Crystal	Space group	Case	Theory	Remark	Result	expt.
ScTi2InC (scandium titanium indium carbide)	P2/m	Ta substitutional on Sc, 1 in 6	hybrid DFT (HSE06)	-	electronic density of states near the Fermi level (within about 0.4 eV) 0.477 states/eV per atom	-
MgCd5Hg2Te8 (magnesium cadmium mercury telluride)	Pm	neutral Te-site vacancy (site 1 of 8), 32-atom cell, from the pure elements	DFT (LDA)	doubtful: the cell isn't fully relaxed	formation energy E_f 0.93 eV	-
Zr3RuZn2	P-3m1	-	SCAN+rVV10	doubtful: it includes the strain energy of another functional's geometry	formation energy -0.46 eV per atom	-
ordered Cd0.75Zn0.25Se	P-43m	In substitutional on Zn, 1 in 4	DFT-PBEsol	-	ΔE_sub 0.89 eV	-
Mg3Zn3SeO5	R32	-	DFT (r2SCAN)	-	electron effective mass m* 0.22 mₑ	-
Ir2CoGe4	-	(110) film, about 10 Å thick (on the ordered crystal's own axes), with Al for the outermost Ge	DFT-PBEsol	-	work function φ 4.52 eV	-
HfRuSb	F-43m	-	DFT (r2SCAN)	-	formation energy -0.60 eV per atom	-
MgCu2SnSe4	Pmn21	(010) surface, 14.0 Å film	r2SCAN+rVV10	-	calculated bandgap 0.00 eV	-
ZrAg2In	P4mm	(110) surface, 4.5 Å film	hybrid DFT (HSE06)	-	calculated bandgap 0.00 eV	-
α-tungsten trioxide	P4/ncc	Sc substitutional on W, 1 in 8	hybrid DFT (HSE06)	doubtful: the moment doesn't fit the electron count, so bands are partly filled on this k-mesh	calculated maximum bandgap in the neighbourhood of the Fermi energy 0.754 eV; calculated occupied-unoccupied gap 0.000 eV; net spin magnetisation per cell 1.5 Bohr magnetons; largest local magnetic moment (spin contribution) 1.246 Bohr magnetons	undoped WO3 (P21/c): band gap 2.7 eV
Ba3Co4Ge4 (barium cobalt germanide)	I-43m	neutral Co on the Ge site, 33-atom cell, from the pure elements	DFT-PBEsol	-	formation energy E_f 2.53 eV	-
Zr2PdS4 (zirconium palladium sulfide)	I41/amd	B substitutional on S, 1 in 16	DFT (r2SCAN)	doubtful: the moment doesn't fit the electron count, so bands are partly filled on this k-mesh	net spin magnetisation per cell 1.121 Bohr magnetons; largest local magnetic moment (spin contribution) 0.160 Bohr magnetons	-
Hf3Zn3N	Fd-3m	B substituting for N, 1 in 4	hybrid DFT (HSE06)	-	ΔE_sub 2.48 eV	-
Cs3H2F	Immm	(001) facet, 13.0 Å film	HISS+SOC	-	calculated bandgap 3.28 eV	-
NbRhAl2	P4/mmm	(110) surface, 10.4 Å film	OFR2	-	work function φ 4.38 eV	-
CrFe2AlB4 (chromium iron aluminum boride)	Pmmm	Zn substitutional on Al, 1 in 4	DFT (r2SCAN)	-	ΔE_sub 0.88 eV	-
HfPt4Se10 (hafnium platinum selenide)	P-3m1	neutral H interstitial, 45-atom cell	r2SCAN+D3(BJ)	-	maximum atomic displacement in the host lattice 0.438 Å	-
Ag3Cu2	P4mm	-	PET-MAD-S 1.6 (machine-learned potential)	-	bulk elastic modulus 101 GPa	-
ScIn6AlN8 (scandium indium aluminum nitride)	C2/m	-	hybrid DFT (HSE06)	-	calculated maximum bandgap in the neighbourhood of the Fermi energy 1.763 eV; calculated occupied-unoccupied gap 1.763 eV	-
intermetallic Sr2PtZn7	C222	Au substitutional on Zn (site 4 of 5), 1 in 21	DFT (r2SCAN)	doubtful	ΔE_sub -0.88 eV	-
intermetallic RhNi3	Pmmn	(100) facet, 8.2 Å film	hybrid DFT (HSE06)	doubtful: the run may have ended in a false, metastable or unconverged electronic or spin state	magnetic moment 1.01 μB/atom	-
intermetallic Rh3Ni4	I4/mmm	(001) facet, 12.2 Å film	DFT (r2SCAN)	-	work function φ 5.06 eV	-
intermetallic FeCoNi4	P3m1	-	DFT (r2SCAN)	-	unit-cell parameter a 2.473 Å; unit-cell edge length c 12.22 Å	-
Ti3Ta3Ge4 (titanium tantalum germanide)	C2	Si substitutional on Ge (site 2 of 3), 1 in 12	hybrid DFT (HSE06)	-	electronic density of states near the Fermi level (within about 0.4 eV) 0.273 states/eV per atom	-